| formula | space group | case | measured | functional | remark | result |
|---|---|---|---|---|---|---|
| Ir1 Nb2 Pd1 Si2 | Pmc2_1, #26 | - | - | GGA-PBEsol | - | formation energy from the elements -0.83 eV per atom |
| C2 Hf1 Ta3 | P-3m1, #164 | sodium on the hafnium site, 16.7% Na doping | - | r²SCAN | - | cell length a 6.300 Å; unit-cell parameter c 5.028 Å; average distance from the dopant site to its 3 nearest neighbors 2.394 Å; relative variation of the volume per atom 0.236 % |
| Cd1 Pb3 Se1 Te3 (010) | Cm, #8 | 6.6 Å slab | - | HSE | - | surface energy γ 0.37 J/m^2 |
| Sc3Mn2CuPb3 | Amm2 | - | - | N12 | - | electronic DOS in a window of about ±0.4 eV centered on the Fermi energy 0.932 states/eV per atom; electron spin polarization in an energy window around EF -37.21 %; maximum local spin moment 3.015 μB |
| indium(III) antimonide-I | - | zinc on the indium site, 1 out of 16 | - | r²SCAN | - | cell length a 6.518 Å; average distance from the dopant site to its 4 nearest neighbors 2.657 Å; relative variation of the volume per atom -1.904 % |
| Fe2 Ni1 Pt1 (11-20) | R-3m, #166 | 3.9 Å slab | - | PBEsol+DMFT | - | maximum PM-phase persistent d-shell moment 2.788 μB; largest unscreened (instantaneous) d-shell local moment 2.933 μB |
| ordered BiSe0.5S1.5 | Cm, #8 | - | - | r2SCAN+D3(BJ) | - | volume per atom 24.9 Å^3/atom |
| OsAlO4 | P21/c | - | - | GGA-PBEsol | doubtful | formation energy from the elements -1.87 eV per atom |
| Si3 Y1 | I4/mmm, #139 | tantalum on the yttrium site (site 1 of 2), 1 out of 8 | - | HSE | - | substitution energy 2.55 eV |
| Hf6 Sn2 Zn1 (10-10) | P-62m, #189 | 13.2 Å slab | - | HSE | doubtful: it includes the strain energy of another functional's geometry | surface energy γ 1.98 J/m^2 |
| Pb5 Sn1 Te6 | P2/m, #10 | neutral lead-on-tellurium antisite (site 4 of 4), 24-atom simulation cell | - | vdW-DF-C09 | - | computed energy gap between occupied and unoccupied states 0.000 eV |
| S1 Se1 Zr1 | P3m1, #156 | - | S1 Se1 Zr1 (P-3m1): band gap = 1.46 eV (single crystal, n-type, approximate) | evGW@r2SCAN | - | computed widest gap in the density of states around EF 1.079 eV; computed energy gap between occupied and unoccupied states 1.079 eV |
| Ca2 Sr1 Te3 (001) | Immm, #71 | 6.8 Å slab | - | LDA (VWN) | - | computed direct gap Eg,dir 0.693 eV |
| gamma′-trinickel aluminide | - | platinum on the nickel site, 1 out of 24 | - | r2SCAN+rVV10 | - | substitution energy -0.50 eV |
| Fe1 Ir2 (100) | C2/m, #12 | 18.6 Å slab | - | HSE | not the ground state | computed band gap Eg 0.00 eV |
| Al3 Cu1 Ge2 Mg3 | P31m, #157 | neutral magnesium self-interstitial, 27 atoms per supercell, pure elements as reference | - | SG4 | doubtful: it includes the strain energy of another functional's geometry | E_f 2.53 eV |
| Al3 In2 P4 Sb1 | Cm, #8 | neutral phosphorus self-interstitial, 30-atom simulation cell | - | HSE | - | computed energy gap between occupied and unoccupied states 0.749 eV; net spin magnetization integrated over the cell 1 μB; maximum local spin moment 0.245 μB |
| Hf2Ti3Rh | R-3m | neutral Hf vacancy, 24-atom cell, from the pure elements | - | PET-OMAD-S (machine-learned potential) | - | E_f 2.93 eV |
| As1 Bi1 Ga4 P2 | P-42m, #111 | - | - | GGA-PBEsol | - | volume per atom 23.3 Å^3/atom |
| As1 Ba1 H1 Mg1 | P4/nmm, #129 | neutral hydrogen self-interstitial, 32 atoms per supercell, pure elements as reference | - | r2SCAN+D3(BJ) | doubtful: it includes the strain energy of another functional's geometry | E_f 1.29 eV |
| ordered MnAl1.5Ga1.5 | C222, #21 | - | - | r²SCAN | - | θD^el 387.9 K |
| Rb1 Sb1 Sr1 | P4/nmm, #129 | - | - | PET-OMat-S+D3(BJ) (machine-learned potential) | - | incompressibility 17 GPa |
| Co2 Ni2 Pt1 | I4/mmm, #139 | - | - | r²SCAN | - | total magnetic moment per atom 1.11 μ_B/atom |
| Zr3AlC2 MAX phase | - | - | - | GGA-PBEsol | - | electronic DOS in a window of about ±0.4 eV centered on the Fermi energy 0.320 states/eV per atom |
| C2 N3 Zr5 (110) | I4/mmm, #139 | 4.6 Å slab | - | GGA-PBEsol | - | computed band gap Eg 0.00 eV |
| La2Cu3GaGe4 | P-4m2 | neutral Ga-on-Ge antisite (site 3 of 3), 30-atom cell | - | HSE | - | electronic DOS in a window of about ±0.4 eV centered on the Fermi energy 0.218 states/eV per atom |
| Pt2 Si2 Ti1 Zr1 (010) | Pmc2_1, #26 | 14.9 Å slab | - | GGA-PBEsol | - | work function φ 3.95 eV |
| Cr1 Cu2 Se4 | - | aluminum on the copper site in a sheet, 1 out of 8 | - | r²SCAN | - | net spin magnetization integrated over the cell 2 μB; maximum local spin moment 1.530 μB |
| ordered PbSe0.5Te0.5 | I4_1/amd, #141 | neutral vacant selenium site, 32 atoms per supercell, pure elements as reference | - | GGA-PBEsol | doubtful | E_f 2.32 eV |
| C4 Si1 Ta1 Zr2 | P3m1, #156 | - | - | r²SCAN | - | formation energy from the elements -0.19 eV per atom |
| Ac2 Mn1 O2 Se2 | P-1, #2 | neutral vacant selenium site, 28-atom simulation cell | - | RS-DDH | - | computed widest gap in the density of states around EF 1.313 eV; computed energy gap between occupied and unoccupied states 1.253 eV; net spin magnetization integrated over the cell 0.000 μB; maximum local spin moment 4.219 μB |
| Pd4 Si4 Sr1 | - | thin (100)-oriented layer, thickness: approx. 8 Å, indexing: ordered cell, substitution: Ni for outermost Pd | - | r²SCAN | - | electronic DOS in a window of about ±0.2 eV centered on the Fermi energy 0.306 states/eV per atom |